## rutile GeO2 (P42/mnm), (101) surface, 7.3 Å film
TPSS results
electron affinity: 5.11 eV

## NiCoGeSi(001) surface (P21/m), 5.9 Å thin film
PBE results
density of states within about 0.2 eV of the Fermi level: 0.678 states/eV per atom

## stishovite (SiO2) (P42/mnm), (110) surface, 12.0 Å film
BKS (force field) results
surface energy: 2.92 J/m2
observed: SiO2 (amorphous): mean surface energy = 0.259 J/m² (296 K, surface in air, HF solution calorimetry)

## ordered GeS0.5Se1.5 (C2), neutral Se self-interstitial, 48 atoms/cell
r²SCAN results
largest shift of a host atom: 1.113 Å

## LiAgFeNi3O8 (R3m)
MACE-MPA-0 (machine-learned potential) results
highest zone-centre vibration of the computed cell: 513.7 cm⁻¹

## CuCoBa2O6 (P-3m1)
LDA results
net moment: 0.02 μB/atom

## ordered W0.5Mo0.5(010) surface (Cmmm), 4.5 Å thin film
PET-OMat-S (machine-learned potential) results
surface energy: 2.84 J/m2

## Zn6Se3Te2S (P1)
PBEsol results
bulk modulus: 67 GPa